bare Si(100) p(2×2) surface with tilted dimers, C atom (bonded to H and 2 C, and to Si of the surface; one of 2 alike) of intact adsorbed phenol, surface concentration Γ = 0.85 nm⁻² by PBEsol ΔSCF on r2SCAN+rVV10 geometries (remark: not checked against measurements) => core-level C 1s binding-energy shift (relative to C bonded to H and 2 C in gaseous phenol, a mean over 2 such atoms) -0.88 eV
gaseous methanesulfonic acid (MeSO3H), C atom (bonded to 3 H and S), free molecule by CCSD(T) with a fixed core hole on r2SCAN+rVV10 geometries => core-level C 1s binding-energy shift (relative to C bonded to 4 H in gaseous CH4) 1.32 eV
4H-silicon carbide (P6₃mc, hexagonal), complex of substitutional F on the C site and substitutional Ge on the Si site, 4H polytype, charge +3, on the C site with 4 Si at 1.88 to 1.90 Å and the Si site with 4 C at 1.89 to 1.90 Å, atom: C with 3 Si at 1.88 to 1.93 Å and 1 Ge at 1.89 Å, 1.9 Å from the defect by HSE06 ΔSCF on r2SCAN geometries (remark: such values missed their lab check) => core-level C 1s binding-energy shift (relative to the same site in the perfect crystal) 1.55 eV, core-level C 1s binding-energy shift (relative to the mean over C's sites in the perfect crystal) 1.57 eV
bare TiN (100) substrate, C atom (in C2H5Zn; bonded to 3 H and C) of the adsorbed product of the step ZnEt2 → ZnEt* + Et*, surface concentration Γ = 0.86 nm⁻² by r2SCAN ΔSCF on r2SCAN+rVV10 geometries (remark: not checked against measurements; the product may have lower forms) => core-level C 1s binding-energy shift (relative to C bonded to 3 H and C in gaseous ZnEt2, after adding the adsorbate-free surface's work function) -2.22 eV, initial-state part of the C 1s shift (relative to C bonded to 3 H and C in gaseous ZnEt2, after adding the adsorbate-free surface's work function) -0.11 eV, final-state (screening) part of the C 1s shift (relative to C bonded to 3 H and C in gaseous ZnEt2, after adding the adsorbate-free surface's work function) -2.11 eV
Ge(100)-(2×1), with one SH and one H on each dimer, and every SH on the same side of the row, C atom (in C2H6In; bonded to 3 H and In; one of 2 alike) of the adsorbed product of the step S-H* + InMe3 → S-InMe2* + CH4, coverage 0.78 per nm² by HSE06 ΔSCF on r2SCAN+rVV10 geometries (remark: not checked against measurements; the product may have lower forms) => core-level C 1s binding-energy shift (relative to C bonded to 3 H and In in gaseous InMe3) -0.80 eV
α-cristobalite SiO2(101) with 4.9 single silanols per nm², C atom (in a molecule with no bond to the surface; bonded to 3 H and N; one of 4 alike) of intact adsorbed SiH2(NMe2)2, coverage 0.61 per nm² by PBEsol ΔSCF on r2SCAN+rVV10 geometries (remark: not checked against measurements) => core-level C 1s binding-energy shift (relative to C bonded to 3 H and N in gaseous SiH2(NMe2)2) 0.36 eV
uncovered (110) face of tungsten, C atom (bonded to 3 C, and to W of the surface) of intact adsorbed benzaldehyde, surface concentration Γ = 0.88 nm⁻² by r2SCAN ΔSCF on r2SCAN+rVV10 geometries (remark: not checked against measurements) => core-level C 1s binding-energy shift (relative to C bonded to 3 C in gaseous benzaldehyde, after adding the adsorbate-free surface's work function) -1.33 eV, initial-state part of the C 1s shift (relative to C bonded to 3 C in gaseous benzaldehyde, after adding the adsorbate-free surface's work function) 1.55 eV, final-state (screening) part of the C 1s shift (relative to C bonded to 3 C in gaseous benzaldehyde, after adding the adsorbate-free surface's work function) -2.88 eV
hydroxylated monoclinic HfO2(-111), with 2.3 terminal OH, 2.3 bridging OH and 2.3 H2O per nm², C atom (bonded to 2 O and C) of intact adsorbed acetic acid, coverage 0.76 per nm² by r2SCAN ΔSCF on r2SCAN+rVV10 geometries (remark: not checked against measurements; at best metastable, as a reacted form is lower; less sure, as electrons probably drifted into a level that the hole pulls down) => core-level C 1s binding-energy shift (relative to C bonded to 2 O and C in gaseous AcOH) -1.11 eV, final-state (screening) part of the C 1s shift (relative to C bonded to 2 O and C in gaseous AcOH) -1.88 eV
amorphous Al₂O₃ with 7.2 OH groups/nm², C atom (in C16H41N4Ta; bonded to 3 H and C; one of 9 alike) of reacted Ta(NtBu)(NEt2)3 (turned into C16H41N4Ta (with H2 from the slab, on O)), surface concentration Γ = 0.45 nm⁻² by PBEsol ΔSCF on r2SCAN+rVV10 geometries (remark: not checked against measurements; one small patch, and a learned potential made the glass; the surface is metastable, as it has a lower form; other products may be lower) => core-level C 1s binding-energy shift (relative to C bonded to 3 H and C in gaseous Ta(NtBu)(NEt2)3, a mean over 9 such atoms) -0.19 eV
uncovered (0001) face of ruthenium, C atom (bonded to O and Cr; one of 3 alike) of intact adsorbed Cr(CO)6, surface concentration Γ = 0.99 nm⁻² by RPBE ΔSCF on r2SCAN+rVV10 geometries (remark: not checked against measurements; at best metastable, as a reacted form is lower) => core-level C 1s binding-energy shift (relative to C bonded to O and Cr in gaseous Cr(CO)6, after adding the adsorbate-free surface's work function) -2.44 eV
gaseous trifluoromethane (CHF3), C atom (bonded to H and 3 F), free molecule by all-electron r2SCAN ΔSCF on r2SCAN+rVV10 geometries => core-level C 1s binding-energy shift (relative to C bonded to 4 H in gaseous CH4) 8.12 eV
bare β-Si3N4(0001), C atom (in C8H21N2Si; bonded to 3 H and C; one of 4 alike) of reacted SiH2(NEt2)2 (split into C8H21N2Si (on N and Si) and H (on Si)), coverage 0.67 per nm² by HSE06 ΔSCF on r2SCAN+rVV10 geometries (remark: not checked against measurements; the surface is metastable, as it has a lower form; other products may be lower) => core-level C 1s binding-energy shift (relative to C bonded to 3 H and C in gaseous SiH2(NEt2)2) 0.64 eV